First-principles data

| Formula | System | Method | Remark | log K for binding at 25 °C |
|---|---|---|---|---|
| the aqueous equilibrium [Cr(H2O)6]³⁺ + C2H8N2 ⇌ [Cr(C2H8N2)(H2O)4]³⁺ + 2 H2O | ligand, in any protonation state: ethylenediamine | PBE0-D3(BJ)/SMD//B3LYP-D4 with 12 explicit outer waters | the same calculation in ωB97M-V/SMD missed its lab check; the method's mean absolute error on like measurements is 2.2 log units; a structure keeps a stray imaginary mode | 12.3 |